Computed values

We ran GGA-PBEsol on perovskite CaTiO3 with 2 Ca replaced by Na and 2 Ti by Ta in a supercell of 8 formula units (SQS, no configurational averaging, zero stress, space group: P1, pseudocubic axes: a ≤ b ≤ c) (remark: not checked against measurements; the perovskite cell's tilts and polarity may come from its cation order) and found that its mean bridging-anion bond angle between neighbouring octahedra is 154.0 deg and its maximum angular distortion of the unit cell from 90° is 1.1 deg.